{"compound": "hafnon (HfSiO4)", "system": "complex of a B atom occupying a Si lattice site and a Ti atom occupying a Hf lattice site, ground-state structure at each charge state q", "method": "HSE", "remark": "the pair may not be bound; the supercell may bias an open shell's anisotropy; not checked against measurements", "rate of change of the formation energy with equibiaxial tensile strain in (001), charge -3, Fermi level at the top of the valence band [meV/%]": -36, "strain derivative of the defect formation energy for uniaxial stress along [100] (tensile strain positive), charge state -3, EF at the VBM, minimum over defect orientations [meV/%]": -38, "max. dE_f/dε over orientations (uniaxial stress ∥ [100], tensile ε > 0, q = -3, EF = E_VBM) [meV/%]": 4}
{"compound": "monoclinic HfO2", "space_group": "P21/c", "system": "C on O's site next to W on Hf's site, in its lowest form at each charge", "method": "HSE", "remark": "the supercell may bias an open shell's anisotropy; not checked against measurements", "rate of change of the formation energy with equibiaxial tensile strain in (001), charge -1, Fermi level at the top of the valence band [meV/%]": 14, "∂E_form/∂ε for [100] uniaxial loading with free lateral relaxation, tensile strain positive, charge -1, Fermi energy at the VBM [meV/%]": -41}
{"compound": "cubic Sc2O3", "space_group": "Ia-3", "system": "Mg on Sc's site next to a vacancy of Sc, in its lowest form at each charge", "method": "DD-r²SCAN", "remark": "the supercell may bias an open shell's anisotropy; not checked against measurements", "lower bound over defect orientations of the formation energy change per unit tensile biaxial strain in the (001) plane, charge -1, Fermi level at VBM [meV/%]": -71, "max. slope of formation energy vs. (001) biaxial tensile strain across orientational variants of the defect, q = -1, EF = VBM [meV/%]": 38, "strain derivative of the defect formation energy for uniaxial stress along [110] (tensile strain positive), charge state -1, EF at the VBM, minimum over defect orientations [meV/%]": -67, "max. dE_f/dε over orientations (uniaxial stress ∥ [110], tensile ε > 0, q = -1, EF = E_VBM) [meV/%]": 97}
{"compound": "α-Al2O3", "system": "Re atom occupying an Al lattice site, ground-state structure at each charge state q", "method": "r²SCAN", "remark": "the supercell may bias an open shell's anisotropy; not checked against measurements", "rate of change of the formation energy with equibiaxial tensile strain in (001), charge -1, Fermi level at the top of the valence band [meV/%]": -361, "strain derivative of the defect formation energy for uniaxial stress along [100] (tensile strain positive), charge state -1, EF at the VBM, minimum over defect orientations [meV/%]": -133, "max. dE_f/dε over orientations (uniaxial stress ∥ [100], tensile ε > 0, q = -1, EF = E_VBM) [meV/%]": -122}
{"compound": "rutile SnO2", "space_group": "P42/mnm", "system": "Al on Sn's site next to Sb on Sn's site, in its lowest form at each charge", "method": "HSE", "remark": "the supercell may bias an open shell's anisotropy; not checked against measurements", "rate of change of the formation energy with equibiaxial tensile strain in (001), charge +1, Fermi level at the top of the valence band [meV/%]": 126, "strain derivative of the defect formation energy for uniaxial stress along [100] (tensile strain positive), charge state +1, EF at the VBM, minimum over defect orientations [meV/%]": 24, "max. dE_f/dε over orientations (uniaxial stress ∥ [100], tensile ε > 0, q = +1, EF = E_VBM) [meV/%]": 29}
{"compound": "A-type La2O3", "system": "complex of a Ge atom occupying a La lattice site and the O self-interstitial, ground-state structure at each charge state q", "method": "HSE", "remark": "the supercell may bias an open shell's anisotropy; not checked against measurements", "rate of change of the formation energy with equibiaxial tensile strain in (001), charge +2, Fermi level at the top of the valence band [meV/%]": 148, "strain derivative of the defect formation energy for uniaxial stress along [100] (tensile strain positive), charge state +2, EF at the VBM, minimum over defect orientations [meV/%]": -42, "max. dE_f/dε over orientations (uniaxial stress ∥ [100], tensile ε > 0, q = +2, EF = E_VBM) [meV/%]": 67}
{"compound": "tetragonal GeO2", "system": "Tc atom occupying a Ge lattice site, ground-state structure at each charge state q", "method": "HSE", "remark": "the supercell may bias an open shell's anisotropy; not checked against measurements", "slope of the defect formation energy versus biaxial strain in the (001) plane (tensile positive) for charge state 0 [meV/%]": -71, "formation energy change per unit tensile strain under [100] uniaxial stress, defect charge 0 [meV/%]": -20}
{"compound": "beta-Si3N4", "space_group": "P63/m", "system": "complex of an Al atom occupying a Si lattice site and a C atom occupying a Si lattice site, ground-state structure at each charge state q", "method": "DD-r²SCAN", "remark": "the pair may not be bound; the supercell may bias an open shell's anisotropy; not checked against measurements", "rate of change of the formation energy with equibiaxial tensile strain in (001), charge -2, Fermi level at the top of the valence band [meV/%]": 134, "strain derivative of the defect formation energy for uniaxial stress along [100] (tensile strain positive), charge state -2, EF at the VBM, minimum over defect orientations [meV/%]": 2, "max. dE_f/dε over orientations (uniaxial stress ∥ [100], tensile ε > 0, q = -2, EF = E_VBM) [meV/%]": 81}